{"compound": "Ga2RuNi", "space_group": "P4/mmm", "method": "derived from r2SCAN, and from the RPA on the lowest face (on RPBE's orbitals, with r2SCAN's relaxation)", "ratio of shear modulus times atomic spacing to surface energy by the RPA": 12.3}
{"compound": "Al2InP3", "space_group": "Cc", "method": "DD-r2SCANH with spin-orbit coupling", "computed band gap [eV]": 2.52}
{"compound": "YAu2", "space_group": "I4/mmm", "method": "derived from r2SCAN, and from the RPA on the lowest face (on RPBE's orbitals, with r2SCAN's relaxation)", "ratio of shear modulus times atomic spacing to surface energy by the RPA": 8.6}
{"compound": "scheelite-type TcKO4", "method": "HSE06", "computed band gap [eV]": 4.76}